First-principles data

crystal  space group  functional  result
Cs2RbIrCl6  Fm-3m  HSE06 hybrid DFT  calculated minimum direct band gap 3.65 eV; calculated E$_{g}$^SOC 3.44 eV; calculated smallest direct gap including spin–orbit coupling (SOC) 3.44 eV
Rb2BaUSe4  P2/m, #10  r2SCAN+rVV10  spontaneous magnetization 0.085 T
HfZr2Ti  I-4m2  r2SCAN meta-GGA  CIE L* 79; CIELAB red-green coordinate a* 2; colour coordinate b* 2; C* (CIELAB color) 3
Ba$_{3}$CuIn intermetallic  C2/m  r2SCAN meta-GGA  resistivity–mean free path product along the worst axis 78.7 ×10⁻¹⁶ Ω m²; transport spin polarization P$_{t}$ -6 %